At the LDA (charged gate) level, CH3|Si6|H at −3% strain with 11×10¹² electrons per cm² shows an energy-gap Stark shift of -52 meV, a gate voltage Vg of 2.28 V and a capacitance-equivalent oxide thickness of 1.72 nm.